Formula; Symmetry; Theory; Remark; Result
BaRh2Sn2; Fddd, #70; r²SCAN; -; "colour CIELAB (L*) 70; colour CIELAB (a*) 1; colour CIELAB (b*) 1; colour CIELAB (C*) 1"
Sr3In2Ge; Cmcm, #63; r²SCAN; -; "mean Bader basin volume (Sr) 23.1 Å³; mean Bader basin volume (In) 45.6 Å³; mean Bader basin volume (Ge) 41.8 Å³"
ZrCuP2; P4/nmm, #129; r²SCAN; -; "elastic constant (C11) 242 GPa; elastic constant (C12) 84.7 GPa; elastic constant (C13) 97.5 GPa; elastic constant (C33) 223 GPa; elastic constant (C44) 63.2 GPa; elastic constant (C66) 77.2 GPa"
V12CuAl3; Pmmm; r²SCAN; -; "field gradient Vzz (Cu) -0.05 ×10²¹ V/m²; field gradient's asymmetry (Cu) 0.25; quadrupole coupling size (Cu) 0.245 MHz; highest NQR line (Cu) 0.124 MHz"
LiBe2PH2; P21/m; r²SCAN; -; "mean Bader charge (Li) 0.89 e; mean Bader charge (Be) 1.63 e; mean Bader charge (P) -2.39 e; mean Bader charge (H) -0.89 e"
Ba2LaSbO6; R-3, #148; r²SCAN; -; "electron density of states mass 1.5 m_e; effective density of conduction states at 300 K 4.7e+19 per cm³; distance to the next conduction band 0.54 eV; hole mass 4.6 m_e; hole density of states mass 13 m_e; effective density of valence states at 300 K 1.1e+21 per cm³"
Rb2TaSeCl5; I4mm, #107; r2SCAN+rVV10; -; calculated least direct gap with spin-orbit coupling 2.00 eV
Y4GeSbTe2; P2/m, #10; r2SCAN+rVV10; -; "electrons per atom (filled shells, Y 4d) 2.0; electrons per atom (filled shells, Ge 4s) 1.4; band centre from the Fermi level (filled shells, Ge 4s) -8.39 eV; electrons per atom (filled shells, Ge 4p) 3.3; band centre from the Fermi level (filled shells, Ge 4p) -1.95 eV; electrons per atom (filled shells, Sb 5s) 1.5"
Pr3(BO3)2Cl3; P63/m, #176; HSE; 4f levels left out; calculated least direct gap 6.36 eV
K2U3O8(IO3)4; P-1, #2; r²SCAN; -; r2SCAN gap without the coupling 2.36 eV
Hf4GaC2As; P-6m2, #187; r²SCAN; -; bulk modulus 161 GPa
ScMnCu4Al2; P4/mmm, #123; r²SCAN; -; "colour CIELAB (L*) 75; colour CIELAB (a*) 6; colour CIELAB (b*) 9; colour CIELAB (C*) 11"
YMnAl2; Cmcm, #63; r²SCAN; -; "shear modulus 57.8 GPa; Young's modulus 139 GPa; Poisson ratio 0.21; density 4.24 g/cm³; hydrostatic bulk modulus 78.6 GPa; universal anisotropy index 0.62"
C16H16HgN2O8S2; P-1, #2; r2SCAN+rVV10; -; "hole mass (at 21° from c) 18 m_e; hole mass (at 17° from [11−1]) 28 m_e"
Ba2Cu15Zn2; R-3m; r²SCAN; -; "reflectance (450 nm) 57 %; reflectance (550 nm) 62 %; reflectance (633 nm) 73 %; reflectance (650 nm) 75 %"
ZnIn2CrO6; P1, #1; r2SCAN+U; -; "elastic constant (C11) 304 GPa; elastic constant (C12) 149 GPa; elastic constant (C13) 92.4 GPa; elastic constant (C22) 276 GPa; elastic constant (C23) 85.0 GPa; elastic constant (C33) 193 GPa"